Simulation summary

ordered Hf₀.₅Ti₀.₅SiO₄ (C222, no. 21), uniaxial ε_[010] = -2.25%, ε⊥ = 0
functional: DD-PBE0
computed Eg: 4.80 eV